[ωB97M-V//ωB97X-D3(BJ)] the reactant complex of the gas-phase abstraction Rh(C2H4)2(acac) + Cl → Rh(CH3C(O)CHC(CH2)O)(C2H4)2 + HCl, doublet; acac: acetylacetonate (remark: not checked against measurements): ΔH(298 K) relative to separated reactants = -177.8 kJ/mol
[RPBE//rev-vdW-DF2] the reaction CF3C(O)CHC(CF)O* → CF2C(O)CHC(CF)O* + F* on Al/Cu-terminated η2-CuAl(001) (axes b < c < a): forward barrier E_a,fwd, referenced to the adsorbed reactant = 0.40 eV
[transition-state theory on r2SCAN+rVV10] single silver adatom on a bare InP(110) surface (remark: this method missed its lab check on barriers): Γ_hop per path in the second easiest direction at 25 °C = 0.00077 s⁻¹, Γ_hop per path in the second easiest direction at 100 °C = 0.89 s⁻¹, Γ_hop per path in the second easiest direction at 250 °C = 2800 s⁻¹, Γ_hop per path in the second easiest direction at 400 °C = 240000 s⁻¹
[optB86b-vdW on r2SCAN geometries] MoN (Pnma), Ta on Mo's site, rich limits set by the pure elements or spontaneous vacancies, ignoring other compounds (remark: not checked against measurements; the perfect host can distort, which makes this less sure): solution energy of Ta under Mo-rich conditions, relative to bulk Ta = -1.09 eV, solution energy of Ta under N-rich conditions, relative to bulk Ta = -2.17 eV